Simulation summary

Task: estimate the HSE06 result for Fe on Ga's site next to Si on Ga's site in β-Ga2O3 (space group C2/m) (charge +1, spin 5/2, on the Ga site with 4 O at a mean 1.84 Å and the Ga site with 6 O at a mean 2.00 Å, about Cs symmetry, nucleus: Fe with 6 O at 1.95 to 2.12 Å, part of the defect and with the most spin) (remark: transition-metal guests' couplings missed their lab check; the orbital term is left out, and may be large).
Answer: isotropic ⁵⁷Fe hyperfine coupling constant A_iso -20.8 MHz and axial component T of the ⁵⁷Fe hyperfine tensor (A∥ = a_iso + 2T) -0.07 MHz